r²SCAN run on 4H-SiC, O in an interstitial position, 4H polytype, charge 0, Cs symmetry, local vibrational mode: the only one, an asymmetric C-O-Si stretch finished: Δω_harm (¹⁶O → ¹⁸O at the defect O) = -43.3 cm-1, ¹²C→¹³C isotope shift of the harmonic frequency for one C atom 1.41 Å from the defect's O = -14.7 cm-1
r²SCAN run on α-quartz SiO2 (P3_221), complex formed by O-site C and Si-site C, charge 0, C1 symmetry, local vibrational mode: the highest of 3, shared by the defect's C and C (remark: its lab check passed, but had no case like this) finished: Δω_harm (¹²C→¹³C at both defect C atoms) = -58.3 cm-1
r²SCAN run on GaN, complex formed by Ga-site Mn and H in an interstitial position, charge 0, C3v symmetry, local vibrational mode: the 3rd highest of 3, mostly of atoms other than the defect's H, in a phonon gap (remark: its lab check passed, but had no case like this) finished: change in harmonic wavenumber upon deuteration at the defect's H site = -10.0 cm-1, harmonic H/D frequency ratio with the defect's H replaced by D = 1.021, isotopic shift in harmonic frequency on replacing ¹⁴N with ¹⁵N at a site 1.02 Å from the defect's H = -11.8 cm-1
r²SCAN run on monoclinic HfO2, complex formed by O-site C and O-site N, charge +1, at a 3-fold site of O, C1 symmetry, local vibrational mode: the only one, mainly a stretch of N-C (remark: its lab check passed, but had no case like this) finished: Δω_harm (¹⁴N → ¹⁵N at the defect N) = -20.9 cm-1, ¹²C→¹³C isotope shift of the harmonic frequency for the defect's C atom = -32.5 cm-1
r²SCAN run on Si, complex formed by a substitutional Pt impurity and O in an interstitial position, charge 0, Cs symmetry, local vibrational mode: the highest of 2, an asymmetric Si-O-Si stretch finished: Δω_harm (¹⁶O → ¹⁸O at the defect O) = -51.1 cm-1
r²SCAN run on GaAs, complex formed by Ga-site Be and H in an interstitial position, charge 0, C3v symmetry, local vibrational mode: the 2nd highest of 4, 2-fold degenerate finished: change in harmonic wavenumber upon deuteration at the defect's H site = -2.8 cm-1, harmonic H/D frequency ratio with the defect's H replaced by D = 1.005
r²SCAN run on corundum (Al2O3), complex formed by H in an interstitial position and H in an interstitial position, charge 0, Ci symmetry, local vibrational mode: the highest of 5, mainly a stretch of H-H finished: change in harmonic vibrational wavenumber upon substituting deuterium for both hydrogen atoms in the defect = -1387.0 cm-1, harmonic frequency ratio r = ω(H,H)/ω(D,D) for the doubly deuterated defect = 1.414
r²SCAN run on baddeleyite (ZrO2), complex formed by F in an interstitial position and H in an interstitial position, charge 0, C1 symmetry, local vibrational mode: the highest of 2, mainly a stretch of O-H (remark: the structure may be metastable in r2SCAN) finished: change in harmonic wavenumber upon deuteration at the defect's H site = -982.8 cm-1, harmonic H/D frequency ratio with the defect's H replaced by D = 1.375, ¹⁶O → ¹⁸O isotope shift of the harmonic frequency for an O atom 0.97 Å from the defect H atom = -11.2 cm-1
r²SCAN run on HfZrO4 (Pc), C on O's site next to Si on Hf's site, polar orthorhombic phase, Hf and Zr in alternate (001) planes, charge +4, at a 4-fold site of O, C1 symmetry, local vibrational mode: the 5th highest of 5 (remark: its lab check passed, but had no case like this; may lie within the host's longitudinal optical band) finished: ¹²C→¹³C isotope shift of the harmonic frequency for the defect's C atom = -3.8 cm-1, harmonic vibrational frequency shift on substituting ³⁰Si for the defect's ²⁸Si = -1.2 cm-1, ¹⁶O → ¹⁸O isotope shift of the harmonic frequency for an O atom 1.68 Å from the defect Si atom = -15.9 cm-1
r²SCAN run on InGaZnO4 (P2/m), complex formed by Ga-site Al and interstitial O, Ga and Zn ordered in rows, charge +2, C1 symmetry, local vibrational mode: the 3rd highest of 5, an asymmetric O-O-O stretch (remark: its lab check passed, but had no case like this) finished: Δω_harm (¹⁶O → ¹⁸O at the defect O) = -20.3 cm-1